compound & space group & method & remark & result \\
\hline
RhPSe & P2$_{1}$3 & HSE06 + spin-orbit coupling & - & electrical conductivity per relaxation time σ/τ of the undoped material at 900 K 0.00055 ×10¹⁸ per Ω m s \\
Au$_{2}$BaP$_{4}$ & Fddd & r2SCAN + spin-orbit coupling & The undoped crystal's own electrons and holes change the coefficient by 10 μV/K or more up to 10¹⁸ per cm³ at 600 K and up to 10¹⁹ at 900 K, and the second set's often at heavier doping and lower temperature too. Those values hang on the gap, and on giving electrons and holes the same relaxation time. r2SCAN usually makes a gap too narrow. HSE06 gives these bands a gap of 0.75 eV & undoped electrical conductivity over relaxation time along the a axis at 300 K 0.00069 ×10¹⁸ per Ω m s; undoped electrical conductivity over relaxation time along the a axis at 600 K 0.23 ×10¹⁸ per Ω m s; undoped electrical conductivity over relaxation time along the a axis at 900 K 2.0 ×10¹⁸ per Ω m s; undoped electrical conductivity over relaxation time along the b axis at 300 K 0.00048 ×10¹⁸ per Ω m s; undoped electrical conductivity over relaxation time along the b axis at 600 K 0.16 ×10¹⁸ per Ω m s; undoped electrical conductivity over relaxation time along the b axis at 900 K 1.4 ×10¹⁸ per Ω m s \\
TiZnBaSe$_{4}$ & P4/nbm & r2SCAN + spin-orbit coupling & - & electrical conductivity per relaxation time σ/τ of the undoped material at 900 K 4.1e-05 ×10¹⁸ per Ω m s \\
In$_{3}$ZnAsSe$_{4}$ & P1 & HSE06 + spin-orbit coupling & - & conductivity-to-relaxation-time ratio (undoped, most conductive direction, 900 K) 0.00031 ×10¹⁸ per Ω m s; σ$_{2}$/τ (undoped, 900 K) 0.00027 ×10¹⁸ per Ω m s; undoped σ/τ along the least conducting axis at 900 K 0.00026 ×10¹⁸ per Ω m s \\
BiP$_{5}$ & P2$_{1}$/m & HSE06 + spin-orbit coupling & - & undoped σ/τ along the least conducting axis at 300 K 1.6 ×10¹⁸ per Ω m s; undoped σ/τ along the least conducting axis at 600 K 2.6 ×10¹⁸ per Ω m s; undoped σ/τ along the least conducting axis at 900 K 3.9 ×10¹⁸ per Ω m s \\
PrRhC2 & Amm2 & r2SCAN + spin-orbit coupling & The undoped crystal's own electrons and holes change the coefficient by 10 μV/K or more up to 10²¹ per cm³ at 300 K, up to 10²¹ at 600 K and up to 10²¹ at 900 K, and the second set's often at heavier doping and lower temperature too. Those values, of which some even have their sign reversed, hang on the overlap, and on giving electrons and holes the same relaxation time. r2SCAN can close a real gap & electrical conductivity per relaxation time σ/τ of the undoped material at 300 K 100 ×10¹⁸ per Ω m s; electrical conductivity per relaxation time σ/τ of the undoped material at 600 K 100 ×10¹⁸ per Ω m s; electrical conductivity per relaxation time σ/τ of the undoped material at 900 K 110 ×10¹⁸ per Ω m s \\
ordered Mg$_{0.5}$Cd$_{0.5}$Te & P3m1 & r2SCAN + spin-orbit coupling & The undoped crystal's own electrons and holes change the coefficient by 10 μV/K or more up to 10¹⁸ per cm³ at 900 K, and the second set's often at heavier doping and lower temperature too. Those values hang on the gap, and on giving electrons and holes the same relaxation time. r2SCAN usually makes a gap too narrow. HSE06 gives these bands a gap of 1.52 eV & undoped electrical conductivity over relaxation time along the a axis at 600 K 4.3e-05 ×10¹⁸ per Ω m s; undoped electrical conductivity over relaxation time along the a axis at 900 K 0.0052 ×10¹⁸ per Ω m s; intrinsic c-axis conductivity per unit relaxation time (σ$_{c}$/τ) at T = 600 K 3.3e-05 ×10¹⁸ per Ω m s; intrinsic c-axis conductivity per unit relaxation time (σ$_{c}$/τ) at T = 900 K 0.0038 ×10¹⁸ per Ω m s \\
ordered W$_{0.875}$Mo$_{0.125}$Se$_{2}$ & P$\bar{6}$m2 & HSE06 + spin-orbit coupling & - & undoped electrical conductivity over relaxation time along the a axis at 900 K 0.0024 ×10¹⁸ per Ω m s; intrinsic c-axis conductivity per unit relaxation time (σ$_{c}$/τ) at T = 900 K 0.0014 ×10¹⁸ per Ω m s \\
Nb$_{3}$PbS$_{6}$ & P6$_{3}$/mcm & HSE06 + spin-orbit coupling & - & electrical conductivity per relaxation time σ/τ of the undoped material at 300 K 110 ×10¹⁸ per Ω m s; electrical conductivity per relaxation time σ/τ of the undoped material at 600 K 110 ×10¹⁸ per Ω m s; electrical conductivity per relaxation time σ/τ of the undoped material at 900 K 110 ×10¹⁸ per Ω m s \\
CuAs$_{3}$O$_{8}$ & C2/m & r2SCAN + spin-orbit coupling & The undoped crystal's own electrons and holes change the coefficient by 10 μV/K or more up to 10²⁰ per cm³ at 300 K, up to 10²¹ at 600 K and up to 10²¹ at 900 K, and the second set's often at heavier doping and lower temperature too. Those values, of which some even have their sign reversed, hang on the gap, and on giving electrons and holes the same relaxation time. r2SCAN usually makes a gap too narrow. HSE06 gives these bands a gap of 0.96 eV; The holes are so heavy that they may hop rather than move in bands, which the calculation assumes & electrical conductivity per relaxation time σ/τ of the undoped material at 300 K 0.75 ×10¹⁸ per Ω m s; electrical conductivity per relaxation time σ/τ of the undoped material at 600 K 4.8 ×10¹⁸ per Ω m s; electrical conductivity per relaxation time σ/τ of the undoped material at 900 K 10 ×10¹⁸ per Ω m s \\
NaCl-type yttrium arsenide & - & HSE06 + spin-orbit coupling & - & electrical conductivity per relaxation time σ/τ of the undoped material at 300 K 53 ×10¹⁸ per Ω m s; electrical conductivity per relaxation time σ/τ of the undoped material at 600 K 55 ×10¹⁸ per Ω m s; electrical conductivity per relaxation time σ/τ of the undoped material at 900 K 58 ×10¹⁸ per Ω m s \\
GeAsP & P2$_{1}$ & r2SCAN + spin-orbit coupling & The undoped crystal's own electrons and holes change the coefficient by 10 μV/K or more up to 10¹⁸ per cm³ at 900 K, and the second set's often at heavier doping and lower temperature too. Those values hang on the gap, and on giving electrons and holes the same relaxation time. r2SCAN usually makes a gap too narrow. HSE06 gives these bands a gap of 1.42 eV & conductivity-to-relaxation-time ratio (undoped, most conductive direction, 600 K) 0.00030 ×10¹⁸ per Ω m s; conductivity-to-relaxation-time ratio (undoped, most conductive direction, 900 K) 0.021 ×10¹⁸ per Ω m s; σ$_{2}$/τ (undoped, 600 K) 0.00019 ×10¹⁸ per Ω m s; σ$_{2}$/τ (undoped, 900 K) 0.013 ×10¹⁸ per Ω m s; undoped σ/τ along the least conducting axis at 600 K 0.00018 ×10¹⁸ per Ω m s; undoped σ/τ along the least conducting axis at 900 K 0.013 ×10¹⁸ per Ω m s \\
pyrochlore Pt$_{2}$Y$_{2}$O$_{7}$ & - & r2SCAN + spin-orbit coupling & The holes are so heavy that they may hop rather than move in bands, which the calculation assumes & electrical conductivity per relaxation time σ/τ of the undoped material at 900 K 0.00034 ×10¹⁸ per Ω m s \\
CuBiO$_{3}$ & Pnma & r2SCAN + spin-orbit coupling & The undoped crystal's own electrons and holes change the coefficient by 10 μV/K or more up to 10¹⁸ per cm³ at 600 K and up to 10²⁰ at 900 K, and the second set's often at heavier doping and lower temperature too. Those values, of which some even have their sign reversed, hang on the gap, and on giving electrons and holes the same relaxation time. r2SCAN usually makes a gap too narrow. HSE06 gives these bands a gap of 1.58 eV & undoped electrical conductivity over relaxation time along the a axis at 600 K 0.0072 ×10¹⁸ per Ω m s; undoped electrical conductivity over relaxation time along the a axis at 900 K 0.14 ×10¹⁸ per Ω m s; undoped electrical conductivity over relaxation time along the b axis at 600 K 0.0086 ×10¹⁸ per Ω m s; undoped electrical conductivity over relaxation time along the b axis at 900 K 0.18 ×10¹⁸ per Ω m s; intrinsic c-axis conductivity per unit relaxation time (σ$_{c}$/τ) at T = 600 K 0.0061 ×10¹⁸ per Ω m s; intrinsic c-axis conductivity per unit relaxation time (σ$_{c}$/τ) at T = 900 K 0.12 ×10¹⁸ per Ω m s \\
Rb2Au3Tl & Pmma & r2SCAN + spin-orbit coupling & The undoped crystal's own electrons and holes change the coefficient by 10 μV/K or more up to 10²⁰ per cm³ at 300 K, up to 10²⁰ at 600 K and up to 10²¹ at 900 K, and the second set's often at heavier doping and lower temperature too. Those values, of which some even have their sign reversed, hang on the overlap, and on giving electrons and holes the same relaxation time. r2SCAN can close a real gap. HSE06 gives these bands no gap & undoped electrical conductivity over relaxation time along the a axis at 300 K 58 ×10¹⁸ per Ω m s; undoped electrical conductivity over relaxation time along the a axis at 600 K 58 ×10¹⁸ per Ω m s; undoped electrical conductivity over relaxation time along the a axis at 900 K 61 ×10¹⁸ per Ω m s; undoped electrical conductivity over relaxation time along the b axis at 300 K 39 ×10¹⁸ per Ω m s; undoped electrical conductivity over relaxation time along the b axis at 600 K 42 ×10¹⁸ per Ω m s; undoped electrical conductivity over relaxation time along the b axis at 900 K 46 ×10¹⁸ per Ω m s \\
ZrSe$_{5}$ & Cmcm & HSE06 + spin-orbit coupling & - & undoped electrical conductivity over relaxation time along the a axis at 300 K 0.34 ×10¹⁸ per Ω m s; undoped electrical conductivity over relaxation time along the a axis at 600 K 4.7 ×10¹⁸ per Ω m s; undoped electrical conductivity over relaxation time along the a axis at 900 K 13 ×10¹⁸ per Ω m s; undoped electrical conductivity over relaxation time along the b axis at 300 K 0.0017 ×10¹⁸ per Ω m s; undoped electrical conductivity over relaxation time along the b axis at 600 K 0.022 ×10¹⁸ per Ω m s; undoped electrical conductivity over relaxation time along the b axis at 900 K 0.057 ×10¹⁸ per Ω m s \\
NbCuS$_{3}$ & Pnma & r2SCAN + spin-orbit coupling & The undoped crystal's own electrons and holes change the coefficient by 10 μV/K or more up to 10¹⁹ per cm³ at 600 K and up to 10²⁰ at 900 K, and the second set's often at heavier doping and lower temperature too. Those values hang on the gap, and on giving electrons and holes the same relaxation time. r2SCAN usually makes a gap too narrow. HSE06 gives these bands a gap of 1.01 eV & electrical conductivity per relaxation time σ/τ of the undoped material at 300 K 0.00027 ×10¹⁸ per Ω m s; electrical conductivity per relaxation time σ/τ of the undoped material at 600 K 0.090 ×10¹⁸ per Ω m s; electrical conductivity per relaxation time σ/τ of the undoped material at 900 K 0.74 ×10¹⁸ per Ω m s \\
ZnSiAsP & I2$_{1}$2$_{1}$2$_{1}$ & r2SCAN + spin-orbit coupling & - & electrical conductivity per relaxation time σ/τ of the undoped material at 900 K 0.0016 ×10¹⁸ per Ω m s \\
Pb$_{8}$InRb$_{5}$ & R$\bar{3}$m & HSE06 + spin-orbit coupling & - & electrical conductivity per relaxation time σ/τ of the undoped material at 300 K 0.00036 ×10¹⁸ per Ω m s; electrical conductivity per relaxation time σ/τ of the undoped material at 600 K 0.13 ×10¹⁸ per Ω m s; electrical conductivity per relaxation time σ/τ of the undoped material at 900 K 1.1 ×10¹⁸ per Ω m s \\
NbCu$_{3}$Se$_{3}$S & R3m & r2SCAN + spin-orbit coupling & - & undoped electrical conductivity over relaxation time along the a axis at 900 K 0.00080 ×10¹⁸ per Ω m s; intrinsic c-axis conductivity per unit relaxation time (σ$_{c}$/τ) at T = 900 K 0.00077 ×10¹⁸ per Ω m s \\
SnZnAsP & R3m & r2SCAN + spin-orbit coupling & The undoped crystal's own electrons and holes change the coefficient by 10 μV/K or more up to 10¹⁹ per cm³ at 600 K and up to 10¹⁹ at 900 K, and the second set's often at heavier doping and lower temperature too. Those values, of which some even have their sign reversed, hang on the gap, and on giving electrons and holes the same relaxation time. r2SCAN usually makes a gap too narrow. HSE06 gives these bands a gap of 0.57 eV & electrical conductivity per relaxation time σ/τ of the undoped material at 300 K 0.013 ×10¹⁸ per Ω m s; electrical conductivity per relaxation time σ/τ of the undoped material at 600 K 0.33 ×10¹⁸ per Ω m s; electrical conductivity per relaxation time σ/τ of the undoped material at 900 K 1.5 ×10¹⁸ per Ω m s \\
U$_{3}$SrK$_{4}$O$_{12}$ & Im$\bar{3}$m & r2SCAN + spin-orbit coupling & - & electrical conductivity per relaxation time σ/τ of the undoped material at 900 K 0.00033 ×10¹⁸ per Ω m s \\
iridarsenite (IrAs2) & P21/c & HSE06 + spin-orbit coupling & - & electrical conductivity per relaxation time σ/τ of the undoped material at 600 K 3.7e-05 ×10¹⁸ per Ω m s; electrical conductivity per relaxation time σ/τ of the undoped material at 900 K 0.0053 ×10¹⁸ per Ω m s \\
rock-salt PbTe & Fm-3m & HSE06 + spin-orbit coupling & - & electrical conductivity per relaxation time σ/τ of the undoped material at 300 K 0.045 ×10¹⁸ per Ω m s; electrical conductivity per relaxation time σ/τ of the undoped material at 600 K 0.91 ×10¹⁸ per Ω m s; electrical conductivity per relaxation time σ/τ of the undoped material at 900 K 3.6 ×10¹⁸ per Ω m s \\
half-Heusler niobium iron antimonide & - & HSE06 + spin-orbit coupling & - & electrical conductivity per relaxation time σ/τ of the undoped material at 900 K 0.0088 ×10¹⁸ per Ω m s \\
CaBaSi & Pnma & r2SCAN + spin-orbit coupling & The undoped crystal's own electrons and holes change the coefficient by 10 μV/K or more up to 10¹⁹ per cm³ at 600 K and up to 10²⁰ at 900 K, and the second set's often at heavier doping and lower temperature too. Those values, of which some even have their sign reversed, hang on the gap, and on giving electrons and holes the same relaxation time. r2SCAN usually makes a gap too narrow. HSE06 gives these bands a gap of 0.68 eV & undoped electrical conductivity over relaxation time along the a axis at 300 K 0.00022 ×10¹⁸ per Ω m s; undoped electrical conductivity over relaxation time along the a axis at 600 K 0.047 ×10¹⁸ per Ω m s; undoped electrical conductivity over relaxation time along the a axis at 900 K 0.35 ×10¹⁸ per Ω m s; undoped electrical conductivity over relaxation time along the b axis at 300 K 0.00056 ×10¹⁸ per Ω m s; undoped electrical conductivity over relaxation time along the b axis at 600 K 0.11 ×10¹⁸ per Ω m s; undoped electrical conductivity over relaxation time along the b axis at 900 K 0.84 ×10¹⁸ per Ω m s \\
Ag$_{2}$S$_{3}$ & Fdd2 & HSE06 + spin-orbit coupling & - & undoped electrical conductivity over relaxation time along the a axis at 900 K 0.00024 ×10¹⁸ per Ω m s; undoped electrical conductivity over relaxation time along the b axis at 900 K 0.00014 ×10¹⁸ per Ω m s; intrinsic c-axis conductivity per unit relaxation time (σ$_{c}$/τ) at T = 900 K 0.00011 ×10¹⁸ per Ω m s \\
Zn$_{2}$Sr$_{3}$P$_{4}$ & C2/m & HSE06 + spin-orbit coupling & - & conductivity-to-relaxation-time ratio (undoped, most conductive direction, 300 K) 0.023 ×10¹⁸ per Ω m s; conductivity-to-relaxation-time ratio (undoped, most conductive direction, 600 K) 0.75 ×10¹⁸ per Ω m s; conductivity-to-relaxation-time ratio (undoped, most conductive direction, 900 K) 2.8 ×10¹⁸ per Ω m s; σ$_{2}$/τ (undoped, 300 K) 0.022 ×10¹⁸ per Ω m s; σ$_{2}$/τ (undoped, 600 K) 0.69 ×10¹⁸ per Ω m s; σ$_{2}$/τ (undoped, 900 K) 2.7 ×10¹⁸ per Ω m s \\
TaMg$_{2}$N$_{3}$ & C2/m & r2SCAN + spin-orbit coupling & - & conductivity-to-relaxation-time ratio (undoped, most conductive direction, 900 K) 0.00068 ×10¹⁸ per Ω m s; σ$_{2}$/τ (undoped, 900 K) 0.00067 ×10¹⁸ per Ω m s; undoped σ/τ along the least conducting axis at 900 K 0.00034 ×10¹⁸ per Ω m s \\
Ca6Ge2NF & Fm-3m & r2SCAN + spin-orbit coupling & The undoped crystal's own electrons and holes change the coefficient by 10 μV/K or more up to 10¹⁸ per cm³ at 600 K and up to 10¹⁹ at 900 K, and the second set's often at heavier doping and lower temperature too. Those values hang on the gap, and on giving electrons and holes the same relaxation time. r2SCAN usually makes a gap too narrow. HSE06 gives these bands a gap of 0.66 eV & electrical conductivity per relaxation time σ/τ of the undoped material at 300 K 0.00078 ×10¹⁸ per Ω m s; electrical conductivity per relaxation time σ/τ of the undoped material at 600 K 0.10 ×10¹⁸ per Ω m s; electrical conductivity per relaxation time σ/τ of the undoped material at 900 K 0.67 ×10¹⁸ per Ω m s \\
SrGaSn & P63/mmc & r2SCAN + spin-orbit coupling & The undoped crystal's own electrons and holes change the coefficient by 10 μV/K or more up to 10²¹ per cm³ at 300 K, up to 10²¹ at 600 K and up to 10²¹ at 900 K, and the second set's often at heavier doping and lower temperature too. Those values, of which some even have their sign reversed, hang on the overlap, and on giving electrons and holes the same relaxation time. r2SCAN can close a real gap. HSE06 gives these bands no gap & electrical conductivity per relaxation time σ/τ of the undoped material at 300 K 76 ×10¹⁸ per Ω m s; electrical conductivity per relaxation time σ/τ of the undoped material at 600 K 77 ×10¹⁸ per Ω m s; electrical conductivity per relaxation time σ/τ of the undoped material at 900 K 78 ×10¹⁸ per Ω m s \\
Sn2SeS & Pmn21 & r2SCAN + spin-orbit coupling & The undoped crystal's own electrons and holes change the coefficient by 10 μV/K or more up to 10¹⁸ per cm³ at 900 K, and the second set's often at heavier doping and lower temperature too. Those values hang on the gap, and on giving electrons and holes the same relaxation time. r2SCAN usually makes a gap too narrow. HSE06 gives these bands a gap of 1.01 eV & electrical conductivity per relaxation time σ/τ of the undoped material at 600 K 0.0019 ×10¹⁸ per Ω m s; electrical conductivity per relaxation time σ/τ of the undoped material at 900 K 0.054 ×10¹⁸ per Ω m s \\